First-principles data

At the r2SCAN+rVV10 with HSE06 band edges level, the interface between Au(001) and Sr-terminated SrZrO3(101) (orthorhombic perovskite structure) shows an electron barrier of 2.59 eV.
At the r2SCAN+rVV10 with HSE06 band edges level, the interface between Rh(001) and LaAlO3(10−10) (rhombohedral perovskite structure) shows an electron barrier of 2.21 eV.
According to r2SCAN+rVV10 with HSE06 band edges, a ScAl3(111) [Pm-3m]/MgBr2(0001) [P-3m1] stack (remark: this method failed a lab check: a barrier's change between two metals on one substrate) has an electron barrier of 1.56 eV and a hole barrier of 3.90 eV.
According to r2SCAN+rVV10 with HSE06 band edges, Fd-3m TiW(110) [bcc (110)] on P42/mnm MgF2(110) (remark: this method failed a lab check: a barrier's change between two metals on one substrate) has an electron barrier of 2.50 eV and a hole barrier of 7.13 eV.
According to r2SCAN+rVV10 with HSE06 band edges, a Ta5N6(0001) [P6_3/mcm]/GeO2(101) [P4_2/mnm] stack (remark: this method failed a lab check: a barrier's change between two metals on one substrate) has an electron barrier of 1.08 eV and a hole barrier of 2.67 eV.
At the r2SCAN+rVV10 with HSE06 band edges level, an YZn(110) [Pm-3m]/AlN(11-20) [P6_3mc] stack (remark: this method failed a lab check: a barrier's change between two metals on one substrate) shows an electron barrier of 2.74 eV and a hole barrier of 2.90 eV.
According to r2SCAN+rVV10 with HSE06 band edges, the interface between Cr(110) and LaScO3(001) (orthorhombic perovskite structure) has an electron barrier of 1.24 eV.
At the r2SCAN+rVV10 with HSE06 band edges level, a CuS2(100) [Pa-3]/NaCl(100) [Fm-3m] stack (remark: this method failed a lab check: a barrier's change between two metals on one substrate) shows an electron barrier of 4.11 eV and a hole barrier of 2.57 eV.